DFT results

LDA gives the Ba8CuGa2 (110) surface (space group C2/m, monoclinic) (10.8 Å thick) a density of electronic states g(E) within roughly 0.2 eV on either side of the Fermi level of 0.921 states/eV per atom. PET-OMat-S (machine-learned potential) gives Be substituting for Al (next to 2 As and 2 Sb) in GaAl3As3Sb (space group Amm2) (1 in 12) a substitutional energy of 0.66 eV. BLYP gives I substituting for Te (next to 6 Li and 3 Na) in NaLiTe (space group P-62m) (1 in 9) (remark: doubtful) a net spin magnetic moment per cell of 0.002 μ_B and a max. atomic spin moment ms of 0.000 μ_B. vdW-DF2 predicts that a neutral S vacancy defect (Vac(S)) (1-fold site) in AlPS4 (space group C2/m, monoclinic) (48-atom supercell) has a calculated maximum gap around the Fermi energy of 1.756 eV and a calculated gap between the highest occupied and lowest unoccupied levels of 1.756 eV.